clean GaN(0001)-(2×2) with Ga adatoms, neutral Sc atom on Ga's site, slab model with a 1.05 nm² lateral cell by HSE06-D3(BJ)//r²SCAN+rVV10 (remark: r2SCAN+rVV10 missed its lab check) => segregation energy from the fifth atomic layer to an adatom's place (negative if favourable) 2.74 eV, segregation energy from the fifth atomic layer to the top atomic layer (a site that bears an adatom) (negative if favourable) 0.36 eV, segregation energy from the fifth atomic layer to the top atomic layer (a threefold site) (negative if favourable) -0.67 eV, energy change on moving the solute from the fifth to the third atomic layer (negative if favourable) -0.06 eV